crystal; space group; system; functional; remark; surface energy γ [J m-2]
MnCo5Ga2; R-3m; (01-18) surface; r²SCAN; -; 2.12
Y6Co2In; Immm; (011) surface; r²SCAN; -; 1.12
(0 0 1)-oriented Cu2CdSiTe2S2 surface; #42; -; r²SCAN; -; 0.33
(2 2 1)-oriented Pd7Se4 surface; #18; -; r2SCAN+rVV10; -; 1.15
(0 0 1)-oriented CaNbO4 surface; #2; -; r²SCAN; -; 0.95
Cu8As; I4/mmm; (112) surface; r²SCAN; -; 1.33
(1 0 0)-oriented TaGa surface; #123; -; r²SCAN; -; 2.01
(0 1 0)-oriented CuRhTe4 surface; #14; -; r²SCAN; -; 0.41
(1 0 1)-oriented V5SiC2 surface; #140; -; r²SCAN; -; 3.21
(3 3 1)-oriented MgRu2Sb surface; #225; -; PBEsol; -; 1.99
(11-22)-oriented SmIr3B2 surface; #191; -; r²SCAN; -; 1.97
(3 1 1)-oriented PbSi26C27 surface; #216; -; r²SCAN; may be polar; 3.56
(0 2 1)-oriented Rb8Na16Sb8TeSe31 surface; #8; -; r²SCAN; -; 0.26
(1 0 2)-oriented IrAl2 surface; #62; -; r²SCAN; -; 1.73
(1 1 0)-oriented Sr2Ca2P2O surface; #139; -; r2SCAN+rVV10; -; 0.91
(0 0 1)-oriented Ti16C5N3 surface; #8; -; r²SCAN; -; 2.42
thorium titanate (ThTi2O6); #15; (3 1 -1) facet; r²SCAN; -; 0.98
LaAlTeO6; P312; (10-10) surface; r²SCAN; -; 1.30
(1 1 0)-oriented YAlSi surface; #109; -; r2SCAN+rVV10; -; 1.31
Pb16Zr12Ti3OsO48; P1; (110) surface; r²SCAN; perhaps lowered by a distortion; 1.07
(2 0 1)-oriented olivine-type Ca2GeS4 surface; -; -; r²SCAN; -; 0.58
(1 0 -2)-oriented RbCuTe3 surface; #14; -; r2SCAN+rVV10; -; 0.25
(2 0 1)-oriented V6CoRh surface; #200; -; r²SCAN; -; 2.91
titanium trisulfide (TiS3); #11; (1 0 0) facet; r2SCAN+rVV10; -; 0.35
Hf2Co2Zn; Immm; (101) surface; r²SCAN; -; 2.21
(1 1 -1)-oriented Ag2In2GeSe6 surface; #9; -; r²SCAN; -; 0.30
(1 1 1)-oriented YAlC surface; #63; -; r²SCAN; -; 0.93
(1 1 1)-oriented MgRh7 surface; #225; -; r²SCAN; -; 2.09
(1 0 0)-oriented BaAl2Te4 surface; #125; -; r2SCAN+rVV10; -; 0.32
PbMg15Ta8N24; P1; (010) surface; r²SCAN; -; 0.97
(1 0 -1)-oriented Sr3CaHf4O12 surface; #6; -; r²SCAN; -; 1.33
Nb2Cu3Ga; P63/mmc; (10-10) surface; r²SCAN; -; 2.08